First-principles data

rhombohedral PbSc2B2O7 (R32, No. 155) by DFT-r2SCAN => lattice constant a 5.173 Å, unit cell dimension c 26.15 Å, mass per unit volume 3.541 g/cm3, avg. NN distance rNN 1.608 Å, min. Pb–1NN distance 2.589 Å, d_max from Pb to its first coordination shell 2.589 Å
tetragonal WSe3 (P4/ncc, No. 130), under biaxial strain of -1.5% in the (001) plane by r2SCAN+D3(BJ) => lattice constant a 6.082 Å, unit cell dimension c 12.19 Å, mass per unit volume 6.196 g/cm3, avg. NN distance rNN 2.337 Å, min. W–1NN distance 2.239 Å, d_max from W to its first coordination shell 2.434 Å